With PBE, we obtain for tetragonal RuCoSnAl [#99] ((001) in-plane biaxial strain of +2%, no out-of-plane cell relaxation) an average nearest-neighbour interatomic distance of 2.663 Å, a shortest center-to-vertex distance in the Ru coordination polyhedron of 2.650 Å and a d_max from Ru to its first coordination shell of 3.162 Å.

With rev-vdW-DF2, we obtain for Sn3CdO4 [P3m1] a formation energy per atom of -1.23 eV per atom.

Calculations on tetragonal Sr₂ZrRuO₆ [#123] (P4mm starting geometry) with HSE06 yield a max. atomic spin moment ms of 1.256 μ_B.

Calculations on ice VIII (dihydrogen monoxide) (under biaxial strain of +1% in the (001) plane) with PBE+D3(BJ) (remark: doubtful) yield a shortest center-to-vertex distance in the O coordination polyhedron of 0.990 Å and a d_max from O to its first coordination shell of 0.990 Å.

Calculations on trigonal Mg₅ZnO₆ [#157] (pressurized to 5 GPa) with PBEsol (remark: without LO-TO splitting) yield a highest Γ-point phonon frequency of 595 cm^-1.

Calculations on NiPt6Si [P4/mmm] with MACE-MPA-0 (machine-learned potential) yield a G_VRH of 62.46 GPa, a VRH-averaged elastic modulus E of 172.5 GPa and a frequency of the highest optical mode at Γ in the computed cell of 209.4 cm^-1.

Calculations on rhombohedral Hf₃ZrMo₈ [#160] (under biaxial strain of -1.6% in the (0001) plane) with PBEsol yield an a of 5.222 Å, a unit-cell parameter c of 26.43 Å, a mass per unit volume of 11.13 g cm⁻³, an average nearest-neighbour interatomic distance of 2.771 Å, a shortest center-to-vertex distance in the Hf coordination polyhedron of 3.064 Å and a d_max from Hf to its first coordination shell of 3.306 Å.

With PBEsol, we obtain for Ti2CN [P4/mmm] (+1.6% uniaxial strain along [100]) a lowest Γ-point phonon frequency excluding acoustic modes (imaginary reported as negative) of 293.7 cm^-1.